Computed values

Q: What does r²SCAN ΔSCF on r²SCAN+rVV10 geometries give for a surface Rh atom (bonded to 9 Rh, and to C of the adsorbate; level with the adsorbate-free surface's top heavy atom; one of 6 alike) beside the adsorbed product of the step AlMe2* → AlMe* + Me* (earlier: AlMe3 monomer dissociates at its bond to Me) on clean Rh(111) surface (areal coverage of 1.01 per square nanometer) (remark: its lab check passed, but had no case like this; the product may have lower forms)?
A: The Rh 3d5/2 BE (vs. EF, one-point calibration to experiment) is 306.97 eV, the Rh 3d5/2 BE shift from the substrate signal is -0.25 eV, the Rh 3d5/2 XPS shift due to initial-state effects, measured from the substrate's own peak is -0.31 eV and the final-state contribution to the Rh 3d5/2 core-level shift relative to the substrate peak is 0.06 eV.

Q: What does PBEsol give for Sb substituting for Si at the coincidence interface of tetragonal MoSi2(110) with N-terminated wurtzite AlN(000-1) (one solute atom per 0.71 nm², matched at 4:9 surface cells, rotated by 0.1°, AlN strained by -2.8% and -3.1%) (remark: not checked against measurements; an idealized interface, with no sites tried inside the AlN)?
A: The ΔE_seg for the lowest-energy segregation site, bulk MoSi2 substitutional reference (negative = attractive) is -1.09 eV.

Q: What does r2SCAN give for B at a substitutional site paired with F at an interstitial site in alpha-Ge (at the measured lattice, charge 0, Cs symmetry, local vibrational mode: the 4th highest of 4)?
A: The mode kinetic energy fraction on the defect F is 0.61, the mode kinetic energy fraction on the defect B is 0.25, the fractional contribution to the mode kinetic energy from a Ge neighbour 1.98 Å away from the F of the defect is 0.05, the mode KE fraction on one Ge at 2.13 Å from defect B (higher of 2 values) is 0.03, the fraction of the mode's kinetic energy on a Ge atom 2.13 Å from the defect's B atom (smaller fraction of 2 such atoms) is 0.03 and the displacement angle θ relative to ⟨111⟩ (defect F) is 4 deg.

Q: What does r2SCAN give for a Zn atom (bonded to 5 O at 1.96 to 2.28 Å) in amorphous In-Ga-Zn oxide (In:Ga:Zn = 1:3:6) (defect-free, quenched sample 6) (remark: such values missed their lab check; a learned potential made the glass; the sign means little, as η is near 1)?
A: The C_Q(⁶⁷Zn) is 15.6 MHz and the electric field gradient asymmetry parameter is 0.96.

Task: estimate the HSE06 result for an O dangling bond (backed by one Si) with added OH near the interface of SiO2 on Si0.75Ge0.25(001) strained to Si (5.4 Å from interface 1 on the amorphous SiO2 side) (remark: one site in one model; has a partly filled orbital; the site was built around H, so may be tight; a lower structure may be missing; not checked against measurements).
Answer: E_bind (>0 = bound) relative to free OH•, charge 0 before and after 2.16 eV

Task: estimate the ωB97X-D3(BJ) result for the vapor-phase conversion of MoI4 to Mo((CH3)3CNH)I3 by protonolysis with (CH3)3CNH2 (byproduct HI).
Answer: molar reaction entropy ΔrS at T = 298 K and p = 1 bar -10.1 J/(mol K) and ΔZPE_rxn -14.7 kJ/mol

Task: estimate the r²SCAN+rVV10 result for the band of the torsion of CH3 bonded to N (one mode per cell) at the reacting site after the step SiMe3(NMe2) → SiMe3* + NMe2* on Mo(110), with half a layer of O in threefold hollows (2×1) (1.1 nm² cell) (remark: such values missed their lab check in r2SCAN+rVV10; the product may have lower forms).
Answer: harmonic frequency ω 325 cm-1 and harmonic frequency with H replaced by D 289 cm-1

Task: estimate the r²SCAN + T-matrix result for substitutional Sb on the B site in zinc-blende BP (in the q = +2 charge state) (remark: not checked against measurements).
Answer: lowest resonant phonon-scattering frequency, sharp or broad, from the scattering phase shifts 3.9 THz

Task: estimate the PBEsol on HSE06 geometries result for Zr on Al's site next to Zr on Al's site in wurtzite AlN (space group P63mc) (charge -1, spin 1/2, about Cs symmetry, nucleus: Zr with 5 N at 2.11 to 2.62 Å, part of the defect and with the most spin).
Answer: local spin population from Voronoi analysis 0.323 electrons

Task: estimate the transition-state theory with Eckart tunneling on PBE0-D3(BJ)//ωB97X-D3(BJ) result for the gas-phase protolysis VOCl3 + HI → VOCl2I + HCl (remark: the same calculation in ωB97M-V missed its lab check on rates).
Answer: log10 of the bimolecular rate constant in cm³/(molecule·s) at 100 °C (high-pressure limit) -20.9, log10 of the bimolecular rate constant in cm³/(molecule·s) at 200 °C (high-pressure limit) -19.2, log10 of the bimolecular rate constant in cm³/(molecule·s) at 300 °C (high-pressure limit) -18.1 and log10 of the bimolecular rate constant in cm³/(molecule·s) at 400 °C (high-pressure limit) -17.2

Q: What does r²SCAN with HSE06 band edges give for Co at an interstitial site in B-Ta2O5 (remark: a lower state may be missing; less sure for a partly filled d or f shell; the host's gap is unsure)?
A: The (4+/3+) transition level above the valence band is 0.90 eV, the (4+/3+) transition level below the conduction band is 3.84 eV, the (3+/2+) triple donor level above the valence band is 2.19 eV, the (3+/2+) triple donor level below the conduction band is 2.55 eV, the (2+/+) double donor level above the valence band is 3.19 eV and the (2+/+) double donor level below the conduction band is 1.55 eV.

Q: What does PBEsol ΔSCF on r²SCAN geometries give for substitutional Be on the Ga site paired with substitutional Sn on the Ga site in zinc-blende GaAs (charge 0, atom: Sn with 4 As at 2.60 to 2.61 Å, part of the defect) (remark: such values missed their lab check, which had only other elements; one k-point can split like atoms by about 0.3 eV)?
A: The Sn 3d core-level shift with respect to Sn_Ga in the +1 charge state is -0.25 eV.